Calculated properties

1. La2Rh4ZnGe3 [C222], Sn substituting for Ge (4-fold site), 1 in 9: GGA-PBEsol density of states N(E) averaged over approximately E$_F$ ± 0.4 eV 0.604 states/eV per atom